A C_i-Ti_Si pair in 4H-SiC (4H polytype, charge -1, spin 1/2, on the quasi-cubic site of Si, about Cs symmetry, nucleus: Si with 4 C at 1.71 to 1.87 Å, 1.71 Å from the atom with the most spin) was studied in PBEsol on HSE06 geometries, where its net spin on the atom (in its Voronoi cell) equals 0.010 electrons.
F on O's site next to N on O's site in cubic Y2O3 in Ia-3 (charge +1, spin 1/2, about C1 symmetry, nucleus: Y with 5 O at 2.21 to 2.32 Å and 1 N at 2.48 Å, 2.48 Å from the atom with the most spin) was studied in PBEsol on HSE06 geometries, where its net spin on the atom (in its Voronoi cell) equals 0.031 electrons.
A Va_N-Sc_Al pair in wurtzite AlN in P63mc, No. 186 (charge 0, spin 1/2, about Cs symmetry, nucleus: Al with 3 N at 1.89 to 1.92 Å, 2.99 Å from the atom with the most spin, mean of 2 alike) was studied in DD-PBE0 on HSE06 geometries, where its net spin on the atom (in its Voronoi cell) equals 0.160 electrons.
Within DD-PBE0 on HSE06 geometries, a Ta_Hf-Mg_Hf pair in ordered Hf0.5Zr0.5O2 in Pc, No. 7 (polar orthorhombic phase, Hf and Zr in alternate (001) planes, charge -2, spin 1/2, about C1 symmetry, nucleus: Ta with 7 O at 2.01 to 2.31 Å, part of the defect and with the most spin) is found to have a net spin on the atom (in its Voronoi cell) of 0.673 electrons.
C on O's site next to C on O's site in HfO2 in Pca21 (charge +1, spin 1/2, on the O site with 4 Hf at a mean 2.18 Å and the O site with 4 Hf at a mean 2.18 Å, about C1 symmetry, nucleus: Hf with 6 O at 2.02 to 2.26 Å and 1 C at 2.43 Å, 2.43 Å from the atom with the most spin) was studied in HSE06 (remark: the electron may be partly the host's own), where its net spin on the atom (in its Voronoi cell) equals 0.006 electrons and its net d spin on the atom (in its PAW sphere) equals 0.004 electrons.
W_C in C in Fd-3m, No. 227 (charge 0, spin 1, about Td symmetry, nucleus: W with 12 C at 1.86 to 2.59 Å, part of the defect and with the most spin) was studied in PBEsol on HSE06 geometries, where its net spin on the atom (in its Voronoi cell) equals 1.243 electrons.
Within r²SCAN on HSE06 geometries, F on O's site next to N on O's site in Si2N2O in Cmc21 (charge +1, spin 1/2, about Cs symmetry, nucleus: Si with 4 N at 1.70 to 1.74 Å, 1.7 Å from the atom with the most spin, mean of 2 alike) is found to have a net spin on the atom (in its Voronoi cell) of -0.002 electrons.
Within HSE06, Sc_Hf in zircon-type HfSiO4 (charge 0, spin 1/2, about C1 symmetry, nucleus: Hf with 8 O at 2.07 to 2.30 Å, 2.16 Å from the atom with the most spin) (remark: a lower, rearranged state exists) is found to have a net spin on the atom (in its Voronoi cell) of -0.012 electrons, a net p spin on the atom (in its PAW sphere) of -0.001 electrons and a net d spin on the atom (in its PAW sphere) of -0.012 electrons.
C on O's site next to C on O's site in monoclinic ZrO2 in P21/c (charge +1, spin 1/2, on the O site with 3 Zr at a mean 2.09 Å and the O site with 3 Zr at a mean 2.09 Å, about C1 symmetry, nucleus: Zr with 6 O at 2.04 to 2.29 Å and 1 C at 2.36 Å, 3.27 Å from the atom with the most spin) was studied in DD-PBE0 on HSE06 geometries, where its net spin on the atom (in its Voronoi cell) equals 0.056 electrons.
Fe on Ge's site in rutile GeO2 in P42/mnm (charge -1, spin 5/2, about D2h symmetry, nucleus: Fe with 6 O at 1.96 to 1.99 Å, part of the defect and with the most spin) was studied in HSE06, where its net spin on the atom (in its Voronoi cell) equals 4.308 electrons, its net s spin on the atom (in its PAW sphere) equals 0.013 electrons, its net p spin on the atom (in its PAW sphere) equals 0.017 electrons and its net d spin on the atom (in its PAW sphere) equals 4.249 electrons.
Within DD-PBE0 on HSE06 geometries, a Li_Ga-Fe_Ga pair in monoclinic Ga2O3 (charge -1, spin 2, on the Ga site with 4 O at a mean 1.84 Å and the Ga site with 6 O at a mean 2.00 Å, about C1 symmetry, nucleus: Fe with 6 O at 1.70 to 2.12 Å, part of the defect and with the most spin) is found to have a net spin on the atom (in its Voronoi cell) of 3.583 electrons.
Within DD-PBE0 on HSE06 geometries, Pt_Ge in Ge-I (at the measured lattice, charge +1, spin 1/2, about C3v symmetry, nucleus: Ge with 4 Ge at 2.44 to 2.46 Å, 4.05 Å from the atom with the most spin, mean of 3 alike) (remark: sensitive to the k-mesh) is found to have a net spin on the atom (in its Voronoi cell) of 0.035 electrons.
A Ge_Si-Ga_Si pair in alpha-quartz SiO2 (charge 0, spin 1/2, about C1 symmetry, nucleus: Si with 4 O at 1.60 to 1.62 Å, 3.62 Å from the atom with the most spin) was studied in DD-PBE0 on HSE06 geometries (remark: HSE06, which gave the structure, may spread the hole too far), where its net spin on the atom (in its Voronoi cell) equals 0.000 electrons.
Within DD-PBE0 on HSE06 geometries, Y_La in A-La2O3 (charge -1, spin 1/2, about Cs symmetry, nucleus: La with 7 O at 2.31 to 2.76 Å, 3.95 Å from the atom with the most spin, mean of 2 alike) (remark: the defect's images may have set the spin's place) is found to have a net spin on the atom (in its Voronoi cell) of 0.006 electrons.
Ca_i in Si-I (charge 0, spin 1, about C3v symmetry, nucleus: Si with 4 Si at 2.34 to 2.36 Å, 4.56 Å from the atom with the most spin, mean of 6 alike) was studied in HSE06 (remark: probably depends on the cell's size), where its net spin on the atom (in its Voronoi cell) equals 0.012 electrons, its net s spin on the atom (in its PAW sphere) equals 0.004 electrons, its net p spin on the atom (in its PAW sphere) equals -0.001 electrons and its net d spin on the atom (in its PAW sphere) equals 0.001 electrons.
A H_i-Va_O pair in ZrSiO4 in I41/amd, No. 141 (charge 0, spin 1/2, about Cs symmetry, nucleus: Si with 4 O at 1.63 Å, 3.62 Å from the atom with the most spin) was studied in PBEsol on HSE06 geometries (remark: this charge is never the stable one), where its net spin on the atom (in its Voronoi cell) equals 0.007 electrons.
Mn on In's site in zinc-blende InP in F-43m (charge -1, spin 5/2, about Td symmetry, nucleus: Mn with 4 P at 2.48 Å, part of the defect and with the most spin) was studied in PBEsol on HSE06 geometries, where its net spin on the atom (in its Voronoi cell) equals 4.392 electrons.
Within HSE06, Ca on Sn's site in rutile SnO2 in P42/mnm (charge -1, spin 1/2, about Cs symmetry, nucleus: Sn with 6 O at 2.06 to 2.08 Å, 3.58 Å from the atom with the most spin) is found to have a net spin on the atom (in its Voronoi cell) of 0.000 electrons.
Zn_Si in zinc-blende Si0.5Ge0.5 in F-43m, No. 216 (an ordered alloy, charge 0, spin 1, about C3v symmetry, nucleus: Si with 4 Ge at 2.39 to 2.41 Å, 4.68 Å from the atom with the most spin, mean of 3 alike) was studied in DD-PBE0 on HSE06 geometries (remark: probably depends on the cell's size), where its net spin on the atom (in its Voronoi cell) equals 0.017 electrons.
Co_Ti in rutile TiO2 (charge +1, spin 1, about C1 symmetry, nucleus: Co with 6 O at 1.81 to 1.92 Å, part of the defect, 1.81 Å from the atom with the most spin) was studied in r²SCAN on HSE06 geometries (remark: this charge is never the stable one), where its net spin on the atom (in its Voronoi cell) equals 0.637 electrons.